Simulation summary

Within rVV10, MgZrCo₂Ni₂ (space group No. 44) (1:1 superlattice) is found to have a net spin moment of 0.27 μ_B/atom.

Co₈FeAg (space group No. 10) (1:1 superlattice) was studied in HSE06, where its net spin moment equals 1.82 μ_B/atom.